According to PBE, ordered Zn0.5Cd0.5CuF4 in Cmme has an enthalpy of formation of -1.83 eV atom⁻¹.